HSE run on zincblende ZnTe, vacancy–H complex (Va(Zn)–H(i)) finished: acceptor ionization energy (0/-1) = 0.16 eV, E_c − ε(0/-1) = 2.07 eV